First-principles data

NaNbS2 (P63/mmc) / HSE06+D3 / net spin moment: 0.00 μB per atom
Sr2CuO2Cl2 (I4/mmm) / r2SCAN+rVV10 / net spin moment: 0.00 μB per atom
Ba3Tm2O6 (C2/m) / hybrid DFT (HSE06) (remark: 4f moments left out) / net spin moment: 0.00 μB per atom
LiRuO2F2 (I41md) / DFT (r2SCAN) / net spin moment: 0.00 μB per atom
Sillén-type BaBiO2Br (Cmcm) / r2SCAN+rVV10 / net spin moment: 0.00 μB per atom
fluorite-type CuAl2 / DFT (PBE) / net spin moment: 0.00 μB per atom
Cr2SeS2 (P-1) / DFT (r2SCAN) / net spin moment: 0.00 μB per atom
Mn6Fe3Ga (I41md) / DFT (r2SCAN) / net spin moment: 0.00 μB per atom
LiCuSbO4 (C2/c) / r2SCAN+D4 / net spin moment: 0.00 μB per atom
HfNi (Pnma) / DFT (r2SCAN) / net spin moment: 0.00 μB per atom
CuRhF6 (P312) / DFT (r2SCAN) / net spin moment: 0.00 μB per atom
Mg3CdS4 (R-3m) / HSEsol / net spin moment: 0.00 μB per atom
NaCa2N6 (I4/mmm) / DFT (r2SCAN) / net spin moment: 0.00 μB per atom
PbTiF6 (R-3m) / DFT (r2SCAN) / net spin moment: 0.00 μB per atom
LiRuGe (P4/nmm) / DFT (PBE) / net spin moment: 0.09 μB per atom
MgNiPt2O6 (Cmmm) / r2SCAN+U / net spin moment: 0.00 μB per atom
Li2MnVO4 (P2/m) / r2SCAN+U (remark: the magnetic order is undecided) / net spin moment: 0.75 μB per atom
NaCl-type BaTe / r2SCAN+rVV10 / net spin moment: 0.00 μB per atom
TaIrB (Pmma) / DFT (PBE) / net spin moment: 0.00 μB per atom
K3SbO4 (P2/c) / DFT (PBE) / net spin moment: 0.00 μB per atom
LaCuMgS3 (Cmcm) / HSEsol / net spin moment: 0.00 μB per atom
LuScNi2P2 (P-3m1) / DFT (r2SCAN) / net spin moment: 0.00 μB per atom
NpH3 (P63/mmc) / DFT (r2SCAN) / net spin moment: 0.00 μB per atom
Cs3AuSe (Pnma) / DFT (PBE) / net spin moment: 0.00 μB per atom